DFT results

r2SCAN+U+rVV10 run on Mn2Tl3Br8 [C2/m, #12] finished: maximum ρλ over the transport axes = 388 ×10⁻¹⁶ Ω m², spin polarization of the current = 100 %
r2SCAN+rVV10 shifted to the HSE06 gap run on C5H6O4 [P-1, #2] finished: direct absorption onset at α = 1 μm⁻¹ = 5.18 eV, calculated offset of the absorption onset above the band gap = 0.06 eV, direct absorption onset at α = 10 μm⁻¹ = 5.19 eV, absorption coefficient at 589 nm from direct transitions = 0.00 per μm, ideal PCE at 0.5 μm absorber thickness (direct transitions only) = 0.0 %
r2SCAN+rVV10 run on LaZrSb [P4/nmm] finished: calculated Eg = 0.00 eV
DFT-r2SCAN run on BiTi3Te [P2_1/m, #11] finished: net magnetic moment μ = 0.00 μB/atom